When a surface Cu atom (bonded to 9 Cu, and to Al of the adsorbate; level with the adsorbate-free surface's top heavy atom; Cu-Cu 2.48 to 2.53 Å, Cu-adsorbate Al 2.52 Å; one of 2 alike) beside the adsorbed product of the step AlMe3 → AlMe2* + Me* on bare Cu(111) (coverage 1.14 per nm²) is calculated with r2SCAN on r2SCAN+rVV10 geometries (remark: the product may have lower forms), the Bader charge on Cu in the ground state is -0.33 e, the Q_Bader of Cu (final state, incl. core-hole charge) is 0.17 e and the highest minus lowest initial-state Cu 2p3/2 core-level shift (CLS) among like atoms is 0.06 eV.
When Cu interstitial migration in hexagonal NbSi₂ (P6₂22, No. 180) is calculated with r²SCAN, the Q_Bader(Cu), lowest-energy state is -1.61 e, the local magnetic moment on Cu in the most stable configuration is 0 μ_B, the defect relaxation volume in the ground state is 16.3 Å3, the minimum Cu-Si distance in the ground state is 2.12 Å and the minimum Cu-Nb distance in the ground state is 2.68 Å.
We ran r2SCAN on r2SCAN+rVV10 geometries on a surface Cu atom (bonded to O; 0.9 Å below the adsorbate-free surface's top heavy atom; one of 4 alike) beside reacted GaMe3 (split into C2H6Ga (on O) and CH3O (with O from the slab, with no bond to the surface)) on pristine Cu₂O (111) facet (surface concentration Γ = 0.81 nm⁻²) (remark: another termination may be more stable; the surface is metastable, as it has a lower form; includes a rearrangement of the slab; other products may be lower) and found that its Bader charge on Cu in the ground state is 0.35 e, its Q_Bader of Cu (final state, incl. core-hole charge) is 0.85 e and its highest minus lowest initial-state Cu 2p3/2 core-level shift (CLS) among like atoms is 0.25 eV.